Calculated properties

| crystal | case | functional | remark | stable charge with the Fermi level at the VBM of amorphous InGaZnO4 [e] | stable charge with the Fermi level at the CBM of amorphous InGaZnO4 [e] |
|---|---|---|---|---|---|
| an O vacancy with added H near the interface of amorphous SiO2 on amorphous InGaZnO4 | 0.8 Å into the amorphous InGaZnO4 from interface 1 | HISS | one site in one model; shallow levels aren't counted; the passivant doesn't stay bonded at the defect; includes a wider rearrangement of the stack | 3 | 1 |
| O vacancy whose neighbors include 2 N in place of 2 O, near the interface of a-Al2O3 on a-InGaZnO4 | 0.7 Å from interface 2 on the amorphous InGaZnO4 side | r2SCAN | one site in one model; shallow levels aren't counted; the defect moves or rebonds away from this site; includes a wider rearrangement of the stack | 4 | 0.00 |